DFT results

[r2SCAN+rVV10] MgPb (C2/m, monoclinic), (001)-oriented surface, 21.4 Å slab (remark: doubtful: it includes the strain energy of another functional's geometry): E_surf = 0.50 J m-2